First-principles data

LDA run on trigonal PtReS3Se (P3m1), with the lattice vectors of TaPtS3Se finished: net spin moment = 0.11 μ_B/atom
PBEsol run on cubic Zn3Np (Pm-3m) (remark: not the ground state) finished: net spin moment = 0.00 μ_B/atom
HSE12s run on MnFe2Ni (P4/mmm), +1.6% biaxial strain in the (001) plane, other dimensions held finished: net spin moment = 2.65 μ_B/atom
SCAN run on trigonal MnSrF6 (P312) finished: net spin moment = 0.38 μ_B/atom
r2SCAN run on rhombohedral CuCo9WNb (R3m) finished: net spin moment = 0.81 μ_B/atom
optB86b-vdW+U run on monoclinic C10H24N2NiO6 (C2), external pressure of 3 GPa finished: net spin moment = 0.05 μ_B/atom
PBEsol+SOC run on orthorhombic Ni4PdCo2Pt (Pmmm) finished: net spin moment = 0.87 μ_B/atom
HSE06 run on rhombohedral PrLiS2 (R-3m) finished: net spin moment = 0.50 μ_B/atom
LDA run on tetragonal CrN (I4/mmm), biaxial ε_∥ = +2%, (110) plane finished: net spin moment = 0.00 μ_B/atom
HSE06 run on cubic ZrFe4Hf (F-43m), uniaxial strain ∥ [001]: -2% finished: net spin moment = 1.30 μ_B/atom
r2SCAN run on orthorhombic Pd3Ni (Cmmm) finished: net spin moment = 0.51 μ_B/atom
HSE06 run on monoclinic Ti2CrTe4 (C2/m), moments aligned ↑↑↓ finished: net spin moment = 0.10 μ_B/atom
HSE06 run on tetragonal Pd8Cr (I4/mmm), ferromagnetic order finished: net spin moment = 0.20 μ_B/atom
HSE06 run on tetragonal Pd6CoFe (P4/mmm), biaxial ε_∥ = -1.5%, (001) plane finished: net spin moment = 0.98 μ_B/atom
r2SCAN run on orthorhombic RuTiBa4O8 (Cmmm), uniaxial strain ∥ [010]: -1.5% finished: net spin moment = 0.14 μ_B/atom
vdW-DF2 run on Co3N (P6322), -1.5% biaxial strain in the (11-20) plane, other dimensions held finished: net spin moment = 0.44 μ_B/atom
r2SCAN run on monoclinic Cu5Co2Al (C2/m) finished: net spin moment = 0.41 μ_B/atom
PBEsol+SOC run on hexagonal Sn2CoMn (P6/mmm), parallel spin alignment finished: net spin moment = 0.49 μ_B/atom
HSE06 run on monoclinic CMn2 (C2/m), ↑↑↓↓ finished: net spin moment = 0.00 μ_B/atom
TM run on CrPd3 (I4/mmm) finished: net spin moment = 0.77 μ_B/atom
HSE06 run on NbRuCoGa (F-43m) finished: net spin moment = 0.25 μ_B/atom
mTASK run on monoclinic Mn2CN2O2 (C2/m) finished: net spin moment = 0.00 μ_B/atom
HISS run on monoclinic Ni4FeCo3 (Cm) finished: net spin moment = 1.52 μ_B/atom
r2SCAN-L run on D019 Fe3Ge, under uniaxial strain of +2.4% in the [0001] direction, other dimensions fixed finished: net spin moment = 1.67 μ_B/atom; vs measured: unstrained Fe3Ge (hexagonal D0_19 (ε), P63/mmc): saturation moment per atom 1.65 μB (0 K)
r2SCAN run on tetragonal Cr3Ti2Sc (P4/mmm), biaxial ε_∥ = +1.2%, (001) plane (remark: doubtful) finished: net spin moment = 0.13 μ_B/atom
TPSS run on trigonal Ti2SiCrC4 (P3m1), with the lattice vectors of Ti2SiMoC4 (remark: doubtful: the run may have ended in a false, metastable or unconverged electronic or spin state) finished: net spin moment = 0.00 μ_B/atom
AM05+U run on trigonal MnAs2O6 (P-31m), 120° spin spiral finished: net spin moment = 0.00 μ_B/atom
PBEsol run on monoclinic Pt5Fe (C2/m), biaxial ε_∥ = -2%, (100) plane finished: net spin moment = 0.73 μ_B/atom
r2SCAN+rVV10 run on monoclinic NiOF3 (C2/m), uniaxial strain ∥ [010]: -0.8% (remark: doubtful) finished: net spin moment = 0.40 μ_B/atom
revPBE0 run on trigonal PtPdMnO6 (P312) finished: net spin moment = 0.33 μ_B/atom
PBEsol run on orthorhombic In2Ce2La (Imm2), under uniaxial strain of +1.6% in the [100] direction, other dimensions fixed finished: net spin moment = 0.29 μ_B/atom
EV93 run on tetragonal CuAlCo5 (I4mm), biaxial ε_∥ = +1.6%, (001) plane finished: net spin moment = 1.01 μ_B/atom